Calculated properties

Formula, Space group, System, Theory, Remark, Result
"nitrogen-on-oxygen substitutional defect in InGaZnO₄ (amorphous, 3 K/ps cooling)", -, "oxygen position formerly bound to gallium (1.82 Å), zinc (1.91 Å) and indium (2.07 Å)", HISS, "a learned potential made the glass; not checked against measurements, and a related check on crystals missed; one site in one model", transition level (1+/1-) below E_c 1.10 eV; transition level (1+/1-) above E_v 2.40 eV
"a 4-atom Rh cluster on bare cubic TaN(100), distorted", -, "lowest form found, unreacted with the surface", r²SCAN+rVV10, "this method missed its lab check; the slab's magnetism may be an artefact; a soft, vacancy-free slab, unlike the real crystal", "binding energy per atom relative to isolated adatoms (positive = bound) 0.34 eV; energy required to detach a single atom from the cluster onto the bare surface as an isolated adatom 0.83 eV; energy per atom relative to the bulk metal 0.97 eV; average binding energy per atom of the supported cluster, free-atom reference (positive = bound) 4.82 eV; reaction energy for dissociation into adsorbed fragments of 2 and 2 atoms 0.75 eV"
AlN, P63mc, "wurtzite structure, in shear on (10-10) along [0001], other stresses relaxed", r2SCAN, this method missed its lab check; in r2SCAN an instability sets in before the peak, theoretical strength in shear τ_th (first local maximum of the Cauchy stress) 30.5 GPa; τ_ideal/G 0.246
α-silicon nitride, -, "substitutional Nb impurity at the Si site (Nb_Si), substitutional on Wyckoff letter c (multiplicity 6), nitrogen coordination number 4, mean neighbour distance 1.74 Å", G₀W₀@r²SCAN + r²SCAN relaxation energies, less sure for a partly filled d or f shell; the host's gap may be too narrow; not converged with the cell's size; not checked against measurements, donor level (1+/0) above E_v 3.26 eV
amorphous SiO2 with 4.1 OH per nm², -, "Si atom (in C2H8NOSi; bonded to H, O and N, and to O of the surface) of the adsorbed product of the step O-SiH(NMe2)2* + H2O → O-SiH(NMe2)(OH)* + HNMe2 (earlier: SiH(NMe2)3 binds at O-H and loses NMe2 as HNMe2), coverage 0.69 per nm²", r²SCAN ΔSCF on r²SCAN+rVV10 geometries, "its lab check passed, but had no case like this; one small patch, and a learned potential made the glass; the surface is metastable, as it has a lower form; the product may have lower forms", "Si 2p3/2 BE (vs. E_vac of the adsorbate-free surface, one-point calibration to experiment) 107.52 eV; Si 2p3/2 chemical shift referenced to the substrate's own Si 2p3/2 line -1.34 eV; Si 2p3/2 initial-state shift vs. the substrate line -1.44 eV; final-state term of ΔE_B(Si 2p3/2) relative to the substrate peak 0.10 eV"
amorphous oxide of In and Zn in the atomic ratio 1:3, -, "Zn atom (neighbours O at 1.94, 1.99, 2.01 and 2.09 Å; H at 2.18 Å; nearest metal Zn at 2.69 Å; 2.18 Å from the defect) at interstitial H (charge 0; as H on metal; nearest metals Zn at 1.9 Å, Zn at 2.2 Å, Zn at 2.7 Å, Zn at 2.7 Å and Zn at 2.9 Å)", r2SCAN, a learned potential made the glass; the isotropic part lacks core polarization; this form is never the stable one in HSE06, Fermi contact term a_iso for ⁶⁷Zn -26.0 MHz; smallest-magnitude principal value of the ⁶⁷Zn hyperfine tensor -23.6 MHz; intermediate-magnitude principal component of the zinc-67 hyperfine interaction -25.6 MHz; ⁶⁷Zn hyperfine principal value (largest in magnitude) -28.7 MHz
Zr at the Σ7 [-111] symmetric tilt boundary with a (321) boundary plane in bcc Mo, -, "most energetically favourable site, 1 impurity atom per 0.93 nm²", r2SCAN, -, nearest Mo neighbor distance of the Zr solute 2.78 Å; Bader charge of the zirconium solute 1.30 e; atomic volume of the Zr solute (Voronoi) 19.5 Å3
amorphous Ti36W54N10, -, melt-quenched, PBEsol, "its elements have begun to separate, so it may depend on the cell's size; a learned potential made the glass", dens. 13.0 g/cm^3